First-principles data

Within GGA-PBEsol, body-centered cubic Rb ((111) in-plane biaxial strain of +2.4%) is found to have a resistivity times mean free path, ρλ (in the basal plane) of 25.37 10⁻¹⁶ Ω m², a resistivity times mean free path, ρλ (along c) of 25.50 10⁻¹⁶ Ω m², an energy relative to the unstrained cell of 1.663 meV/atom and a mean in-plane stress, positive in tension of 0.131 GPa.
Within PET-OMat-S (machine-learned potential), YAg2B2C (space group I4/mmm, No. 139) is found to have a volume of 13.8 Å³/atom.
the W-Nb compound W3Nb2 (space group I4/mmm, No. 139) was studied in revPBE, where its density of states within about 0.2 eV of the Fermi level equals 0.532 states/eV per atom.
Within PET-OMat-S (machine-learned potential), cubic Na3SbSe4 (space group I-43m) (+1% biaxial strain in the (001) plane) is found to have an energy relative to the unstrained cell of 0.512 meV/atom and a mean in-plane stress, positive in tension of 0.292 GPa.